perovskite phase of SrTiO$_3$, (111)-oriented film under 0% biaxial strain, space group R3c, pseudocubic axes with a ≤ b ≤ c, single domain, 0 K, constant strain by r2SCAN+rVV10 with PBEsol's Born charges and ε∞ (remark: this method missed its lab check; functionals disagree over twofold along one direction; functionals disagree on whether it's polar; the cell is polar, so this may be a frozen ferroelectric's response; its symmetry isn't settled; omits the quantum motion that keeps real SrTiO3 non-polar) -> lower bound on the static permittivity along a 410